DFT results

Compound  Space group  System  Functional  Remark  Result
a free-standing (001) film of 8 cation layers cut from polar orthorhombic (Pca21) ZrO2  -  polar axis c, with 1 × (OH⁻ added on the positive face and H⁺ added on the negative face) per 27 Å² cell  LDA on r2SCAN+rVV10 geometries  not checked against measurements  surface formation energy (mean of both faces, relative to the crystal and free H2O at 0 K) 1.26 J/m2; energy measured from the monoclinic (P21/c) bulk and a reservoir of free H2O at 0 K 303.0 meV per cation; E_rel of the parent crystal (reference: bulk monoclinic P21/c) 40.1 meV per cation
a free-standing (001) film of 6 cation layers cut from polar orthorhombic (Pca21) HfO2  -  polar axis c, with 2 H2O taken up on each face and 1 × (H⁺ taken off on the positive face and H⁺ added on the negative face) per 26 Å² cell  r2SCAN on r2SCAN+rVV10 geometries  not checked against measurements  surface formation energy (mean of both faces, relative to the crystal and free H2O at 0 K) -0.23 J/m2; energy measured from the monoclinic (P21/c) bulk and a reservoir of free H2O at 0 K 0.2 meV per cation; E_rel of the parent crystal (reference: bulk monoclinic P21/c) 61.7 meV per cation
unsupported 10-cation-layer slab model of the rutile (P42/mnm) TiO2 (001) surface  -  2×2 supercell, 2 H2O adsorbed on each surface per 84 Å² cell  r2SCAN on r2SCAN+rVV10 geometries  the same calculation in r2SCAN+rVV10 missed its lab check  surface formation energy (mean of both faces, relative to the crystal and free H2O at 0 K) 0.93 J/m2; binding energy per adsorbed H2O relative to the pristine film (negative for favorable binding) -1.331 eV
free-standing Hf0.5Zr0.5O2 slab (parent phase: polar orthorhombic Pca21, orientation: (010), cation layers: 6)  -  polar axis: c, cation order: alternating Hf/Zr planes, biaxial strain: -1.5%, adsorbates: none  LDA on r2SCAN+rVV10 geometries  not checked against measurements  surface formation energy (mean of both faces, relative to the equally strained crystal) 2.11 J/m2; total energy referenced to the zero-strain bulk monoclinic phase (space group P21/c) 605.3 meV per cation; energy of the corresponding bulk at the same strain with respect to unstrained monoclinic (P21/c) bulk 39.6 meV per cation; abs(E_vac(top face) − E_vac(bottom face)) 0.00 eV
NiSi (nickel monosilicide)  Pnma  (101) face, outer planes as cut: Si/Si/Si/Ni at depths of 0.0/0.7/1.4/1.5 Å, axes: 5.2 × 3.4 × 5.6 Å  r2SCAN+rVV10//rev-vdW-DF2  not checked against measurements  surface formation energy (at mid-range chemical potentials) 2.52 J/m2